formula; system; functional; remark; result
otherwise H-covered Ge(001)-2×1, with its top layer of Si; "band of the Si-Cl stretch of Cl bonded to Si (one mode per cell) at the reacting site before the step Cl* + H* → HCl(g) (with both atoms from the first of two neighbouring top atoms that aren't dimerised (SiH-Cl and SiH-H); each site atom also has an outer H), 2.6 nm² per periodic cell"; rev-vdW-DF2; -; mean length of the stretching bonds 2.091 Å
NH2/H-terminated Si(100)-(2×1) (one of each per dimer, all NH2 on the same side of the dimer row); band of the symmetric N-H stretch of NH2 bonded to Si (4 modes per cell) at the reacting site before the step N-H* + HfCl4 → N-HfCl3* + HCl, 1.2 nm² per periodic cell; r2SCAN+rVV10; -; "mean length of the stretching bonds 1.014 Å; Cartesian force constant between the bond's two atoms (along the bond) 41.3 eV/Å²"
SiO2(101) (α-cristobalite, 4.9 single silanols/nm²); "band of the O-H stretch of hydrogen-bonded OH bonded to Si (the lower in wavenumber of 2 such; one mode per cell) at the reacting site after the step O-SiH2I* + H2O → O-SiH2(OH)* + HI (earlier: SiH2I2 binds at O-H and loses I as HI), 1.6 nm² per periodic cell"; DFT (PBEsol); the product may have lower forms; mean length of the stretching bonds 1.001 Å
β-Si3N4(0001) (NH2: 6.0 nm⁻², NH: 6.0 nm⁻²); "band of the symmetric N-H stretch of hydrogen-bonded NH2 bonded to two Si (one mode per cell) at the reacting site after the step N-MoCl4* + NH3 → N-MoCl3(NH2)* + HCl (earlier: MoCl5 binds at N-H and loses Cl as HCl; one surface proton had also moved), 1.5 nm² per periodic cell"; rev-vdW-DF2; the product may have lower forms; mean length of the stretching bonds 1.059 Å